Computed values

With HISS, we obtain for RhW₃ (space group Pm3̄m) a density of states within about 0.2 eV of the Fermi level of 0.754 states/eV per atom and a mean Fermi velocity of 6.567 10⁵ m/s.

With DFT-LDA, we obtain for NbTiSi₄ (space group F222) a density of states within about 0.2 eV of the Fermi level of 0.256 states/eV per atom.

Calculations on WRh3 (space group P63/mmc) with HISS (remark: doubtful) yield a density of states within about 0.2 eV of the Fermi level of 0.449 states/eV per atom.

Calculations on MgPd₅ (space group P6̄2m) with DFT (PBEsol) (remark: doubtful) yield a density of states within about 0.2 eV of the Fermi level of 1.238 states/eV per atom.